| Crystal | Symmetry | System | Functional | Remark | Result |
|---|---|---|---|---|---|
| Ca3Au8Sn3 | P-1 | neutral Au-on-Sn antisite (8-fold site), 28-atom cell | HSE12s | - | density of states within about 0.4 eV of the Fermi level 0.322 states/eV per atom |
| Ba3Fe2InO9 (barium iron indium oxide) | P-3m1, no. 164 | Fe-site Al (Al_Fe), 1 in 4 | r2SCAN+rVV10 | - | density of states within about 0.4 eV of the Fermi level 0.293 states/eV per atom; spin polarisation near the Fermi level -19.99 %; net spin moment of the cell 9.867 μB; largest spin moment on one atom 2.789 μB |
| Mg-Au-Zn compound MgAu2Zn5 | C2/m, no. 12 | - | HSE12s+SOC | - | density of states within about 0.4 eV of the Fermi level 0.238 states/eV per atom |
| Zr-Pt-Sn compound Zr2Pt9Sn | P4/mmm, no. 123 | neutral Sn on the Pt site (Sn_Pt) (site 2 of 4), 24-atom cell | HSE06 | - | density of states within about 0.4 eV of the Fermi level 0.391 states/eV per atom |
| Nb-W-Mo compound Nb3W2Mo4 | P-3m1, no. 164 | - | PBEsol | - | density of states within about 0.4 eV of the Fermi level 0.524 states/eV per atom |
| Ir2Si (iridium silicide) | Pnma, no. 62 | - | HSE06 | - | density of states within about 0.4 eV of the Fermi level 0.338 states/eV per atom |
| ScTiSi (scandium titanium silicide) | P4/nmm, no. 129 | Ti-site vanadium, 1 in 8 | PBEsol | - | density of states within about 0.4 eV of the Fermi level 0.914 states/eV per atom |
| Al4Zr2C5 (aluminum zirconium carbide) | R-3m, no. 166 | Zr-site Ru (Ru_Zr), 1 in 8 | AM05 | - | density of states within about 0.4 eV of the Fermi level 0.221 states/eV per atom |
| YCoC (yttrium cobalt carbide) | P42/mmc, no. 131 | C-site O (O_C), 1 in 8 | rMS-RPBEl | - | density of states within about 0.4 eV of the Fermi level 0.489 states/eV per atom; spin polarisation near the Fermi level -30.59 %; largest spin moment on one atom 1.460 μB |
| Zr (zirconium) | Fm-3m, no. 225 | - | r2SCAN+SOC | - | density of states within about 0.4 eV of the Fermi level 1.410 states/eV per atom |
| RuPdGaAl | Pmmm | - | HSE06 | - | density of states within about 0.4 eV of the Fermi level 0.199 states/eV per atom |
| ZrTiTa2N4 (zirconium titanium tantalum nitride) | Pmm2, no. 25 | Ti-site Hf (Hf_Ti), 1 in 4 | r2SCAN+SOC | - | density of states within about 0.4 eV of the Fermi level 0.344 states/eV per atom |
| CuPdP2O7 | C2, no. 5 | - | r2SCAN | not the ground state | density of states within about 0.4 eV of the Fermi level 0.109 states/eV per atom; spin polarisation near the Fermi level -11.74 %; largest spin moment on one atom 0.730 μB |
| V-W-Fe compound V2WFe | Fm-3m, no. 225 | vanadium-site Nb (Nb_V), 1 in 16 | rev-vdW-DF2 | - | density of states within about 0.4 eV of the Fermi level 0.905 states/eV per atom |
| CaPd3Ge2 (calcium palladium germanide) | P63/mmc, no. 194 | neutral Pd vacancy (V_Pd) (12-fold site), 36-atom cell | MVS | - | density of states within about 0.4 eV of the Fermi level 0.422 states/eV per atom |
| TaNbC2 (tantalum niobium carbide) | P31m, no. 157 | neutral Nb on the Ta site (Nb_Ta) (3-fold site), 36-atom cell | PBEsol | - | density of states within about 0.4 eV of the Fermi level 0.530 states/eV per atom |
| Ta4Ni3 | Cmmm | neutral Ta vacancy (14-fold site), 28-atom cell | r2SCAN | - | density of states within about 0.4 eV of the Fermi level 0.888 states/eV per atom |
| beta-AuTi3 | - | Au-site Ni (Ni_Au), 25% Ni | TASK | - | density of states within about 0.4 eV of the Fermi level 0.960 states/eV per atom |
| Hf2CuAs4 (hafnium copper arsenide) | P-4m2, no. 115 | - | optPBE-vdW | - | density of states within about 0.4 eV of the Fermi level 0.232 states/eV per atom |
| Mg5Sc3 | Cmmm | Zr substituting for Sc (14-fold site), 1 in 12 | TPSS | - | density of states within about 0.4 eV of the Fermi level 0.857 states/eV per atom |
| Au-Ag-In compound AuAg6In2 | C2/m, no. 12 | neutral In vacancy (V_In), 36-atom cell | PBEsol | - | density of states within about 0.4 eV of the Fermi level 0.289 states/eV per atom |
| Hf-Ta-Mo compound HfTa5Mo6 | Immm, no. 71 | neutral O interstitial (O_i), 24-atom cell | rMS-RPBEl | - | density of states within about 0.4 eV of the Fermi level 0.732 states/eV per atom |
| trilayer nickelate La-438 | - | Ni-site Ru (Ru_Ni) (site 1 of 2), 1 in 6 | PBEsol+U | - | density of states within about 0.4 eV of the Fermi level 0.169 states/eV per atom; spin polarisation near the Fermi level -48.60 %; net spin moment of the cell 6.81 μB; largest spin moment on one atom 1.340 μB |
| V3Ni | Pm-3n | - | HISS | - | density of states within about 0.4 eV of the Fermi level 0.788 states/eV per atom |